First-principles data

When a Ce substitutional on Al in sapphire (Al₂O₃) (direction-averaged, q = +1, n_def = 1e20 cm⁻³, carrier-phonon scattering not included) is calculated with r²SCAN + T-matrix and Boltzmann transport (remark: this method missed its lab check on dopants that give free carriers; may not be converged in the phonon mesh), the lattice thermal conductivity at 300 K with defect scattering from the mass difference only is 29.2 W m-1 K-1.
When a Sn substitutional on Mg in rock-salt MgO (neutral, defect concentration 1 × 10²⁰ cm⁻³) is calculated with r²SCAN + T-matrix and Boltzmann transport (remark: this method missed its lab check), the lattice thermal conductivity (T = 300 K, boundary mean free path Λ_b = 20 nm) is 15.4 W m-1 K-1, the lattice thermal conductivity (T = 300 K, boundary mean free path Λ_b = 100 nm) is 22.6 W m-1 K-1 and the lattice thermal conductivity (T = 300 K, boundary mean free path Λ_b = 1000 nm) is 29.1 W m-1 K-1.
When a Na substitutional on Hf in m-HfO₂ (direction-averaged, q = -3, n_def = 1e20 cm⁻³, carrier-phonon scattering not included) is calculated with HSE06 (partly with r²SCAN force constants) + T-matrix and Boltzmann transport (remark: the same calculation in r2SCAN missed its lab check on dopants that give free carriers; the defect's scattering is probably a little low; the host's anharmonic force constants fit less well than usual), the phonon thermal conductivity at 300 K with defect-induced force-constant changes but no mass difference is 9.61 W m-1 K-1.
We ran PBEsol (partly with r²SCAN force constants) + T-matrix and Boltzmann transport on an interstitial Zn atom in 4H-CSi (polytype 4H, defect charge +2, excl. free-carrier scattering, directional avg.) (remark: the same calculation in r2SCAN missed its lab check on dopants that give free carriers; the defect's scattering is probably a little low) and found that its lattice heat conductivity for 1 × 10¹⁷ defects per cubic centimetre at 300 K is 422 W m-1 K-1, its phonon thermal conductivity at 300 K and a defect density of 1 × 10¹⁸ cm⁻³ is 400 W m-1 K-1, its k_L (300 K, defect conc. 1e19 cm⁻³) is 310 W m-1 K-1 and its lattice thermal conductivity κ_L (300 K, 1e20 defects/cm³) is 163 W m-1 K-1.
We ran HSE06 (partly with r²SCAN force constants) + T-matrix and Boltzmann transport on a Sb substitutional on Zn in wurtzite OZn [P6₃mc, No. 186] (q = +3, without phonon-carrier scattering, orientational average) (remark: the same calculation in r2SCAN missed its lab check on dopants that give free carriers; the defect's scattering is probably a little low; the change in the bonds probably reaches beyond the atoms calculated) and found that its lattice heat conductivity for 1 × 10¹⁷ defects per cubic centimetre at 300 K is 54.0 W m-1 K-1, its phonon thermal conductivity at 300 K and a defect density of 1 × 10¹⁸ cm⁻³ is 53.1 W m-1 K-1, its k_L (300 K, defect conc. 1e19 cm⁻³) is 46.6 W m-1 K-1, its lattice thermal conductivity κ_L (300 K, 1e20 defects/cm³) is 27.7 W m-1 K-1 and its 300 K lattice thermal conductivity at a defect density of 1E21 cm-3 is 10.7 W m-1 K-1.
When a Ga substitutional on In in hexagonal InN (isotropic average, with 1e20 neutral defects per cm³) is calculated with PBEsol (partly with r²SCAN force constants) + T-matrix and Boltzmann transport (remark: the same calculation in r2SCAN missed its lab check; the host's gap nearly or wholly closes in this functional), the lattice thermal conductivity (T = 300 K, boundary mean free path Λ_b = 20 nm) is 10.3 W m-1 K-1, the lattice thermal conductivity (T = 300 K, boundary mean free path Λ_b = 100 nm) is 23.7 W m-1 K-1 and the lattice thermal conductivity (T = 300 K, boundary mean free path Λ_b = 1000 nm) is 47.0 W m-1 K-1.
When Zn on C's site in C [Fd-3m] (charge +1, 3 unpaired electrons, no free-carrier scattering, 1e20 defects/cm³) is calculated with r²SCAN + T-matrix and Boltzmann transport (remark: this method missed its lab check on dopants that give free carriers; leaves out scattering by the defect's spin or reorientation), the lattice thermal conductivity (T = 300 K, boundary mean free path Λ_b = 20 nm) is 63.5 W m-1 K-1, the lattice thermal conductivity (T = 300 K, boundary mean free path Λ_b = 100 nm) is 175 W m-1 K-1 and the lattice thermal conductivity (T = 300 K, boundary mean free path Λ_b = 1000 nm) is 339 W m-1 K-1.
We ran HSE06 (partly with r²SCAN force constants) + T-matrix and Boltzmann transport on a Mn substitutional on Ga in zinc-blende AsGa (charge state -1, 5 unpaired electrons, free-carrier scattering neglected, defect concentration 1 × 10²⁰ cm⁻³) (remark: the same calculation in r2SCAN missed its lab check on dopants that give free carriers; leaves out scattering by the defect's spin or reorientation) and found that its lattice thermal conductivity at 300 K with defect scattering from the mass difference only is 45.1 W m-1 K-1.
We ran PBEsol (partly with r²SCAN force constants) + T-matrix and Boltzmann transport on a P substitutional on Ga in alpha-Ga₂O₃ (defects of charge +2 at 1 × 10²⁰ cm⁻³, no scattering by free electrons or holes) (remark: the same calculation in r2SCAN missed its lab check on dopants that give free carriers; the defect's scattering is probably a little low) and found that its in-plane (⊥ c) lattice thermal conductivity at 300 K is 13.9 W m-1 K-1 and its κ_L ∥ c at 300 K is 14.4 W m-1 K-1.
When a Hf substitutional on Ga in GaInO₄Zn [R3m, No. 160] (modeled as ordered, 1 x 10^20 defects per cm^3 of charge +1, ignoring phonon scattering by free carriers, mean over all directions) is calculated with r²SCAN + T-matrix and Boltzmann transport (remark: this method missed its lab check on dopants that give free carriers; the defect's scattering is probably a little low; the real, disordered material conducts heat much less well), the phonon thermal conductivity at 300 K with defect-induced force-constant changes but no mass difference is 23.9 W m-1 K-1.
We ran HSE06 (partly with r²SCAN force constants) + T-matrix and Boltzmann transport on a Si substitutional on Al in wurtzite AlN (direction-averaged, q = +1, n_def = 1e20 cm⁻³, carrier-phonon scattering not included) (remark: the same calculation in r2SCAN missed its lab check on dopants that give free carriers) and found that its lattice thermal conductivity at 300 K with defect scattering from the mass difference only is 340 W m-1 K-1.
When P on Be's site in wurtzite BeO [P63mc] (charge +3, no free-carrier scattering, 1e20 defects/cm³, averaged over directions) is calculated with HSE06 (partly with r²SCAN force constants) + T-matrix and Boltzmann transport (remark: the same calculation in r2SCAN missed its lab check on dopants that give free carriers; the defect's scattering is probably a little low; from a small supercell, whose images affect the defect strongly; the force constants are rough), the lattice thermal conductivity (T = 300 K, boundary mean free path Λ_b = 20 nm) is 37.6 W m-1 K-1, the lattice thermal conductivity (T = 300 K, boundary mean free path Λ_b = 100 nm) is 70.8 W m-1 K-1 and the lattice thermal conductivity (T = 300 K, boundary mean free path Λ_b = 1000 nm) is 112 W m-1 K-1.
When a Sn substitutional on B in cubic BP (defects of charge +1 at 1 × 10²⁰ cm⁻³, no scattering by free electrons or holes) is calculated with r²SCAN + T-matrix and Boltzmann transport (remark: this method missed its lab check on dopants that give free carriers), the lattice thermal conductivity (T = 300 K, boundary mean free path Λ_b = 20 nm) is 26.3 W m-1 K-1, the lattice thermal conductivity (T = 300 K, boundary mean free path Λ_b = 100 nm) is 56.3 W m-1 K-1 and the lattice thermal conductivity (T = 300 K, boundary mean free path Λ_b = 1000 nm) is 87.4 W m-1 K-1.
When an Al substitutional on Ga in zinc-blende GaSb [F4̄3m, No. 216] (neutral, defect concentration 1 × 10²⁰ cm⁻³) is calculated with r²SCAN + T-matrix and Boltzmann transport (remark: this method missed its lab check), the lattice thermal conductivity at 300 K with defect scattering from the mass difference only is 33.1 W m-1 K-1 and the phonon thermal conductivity at 300 K with defect-induced force-constant changes but no mass difference is 35.8 W m-1 K-1.
We ran r²SCAN + T-matrix and Boltzmann transport on an interstitial Al atom in cubic InP [F4̄3m, No. 216] (defects of charge +3 at 1 × 10²⁰ cm⁻³, no scattering by free electrons or holes) (remark: this method missed its lab check on dopants that give free carriers; the defect's scattering is probably a little low) and found that its lattice thermal conductivity (T = 300 K, boundary mean free path Λ_b = 20 nm) is 3.23 W m-1 K-1, its lattice thermal conductivity (T = 300 K, boundary mean free path Λ_b = 100 nm) is 6.33 W m-1 K-1 and its lattice thermal conductivity (T = 300 K, boundary mean free path Λ_b = 1000 nm) is 12.7 W m-1 K-1.
When a F substitutional on As in c-AsB (+1 charge state, 1 unpaired spin, F displaced from the lattice site on relaxation, without phonon-carrier scattering) is calculated with HSE06 (partly with r²SCAN force constants) + T-matrix and Boltzmann transport (remark: the same calculation in r2SCAN missed its lab check on dopants that give free carriers; leaves out scattering by the defect's spin or reorientation; from a small supercell, whose images affect the defect strongly), the lattice heat conductivity for 1 × 10¹⁷ defects per cubic centimetre at 300 K is 1560 W m-1 K-1, the phonon thermal conductivity at 300 K and a defect density of 1 × 10¹⁸ cm⁻³ is 1140 W m-1 K-1, the k_L (300 K, defect conc. 1e19 cm⁻³) is 371 W m-1 K-1 and the lattice thermal conductivity κ_L (300 K, 1e20 defects/cm³) is 92.8 W m-1 K-1.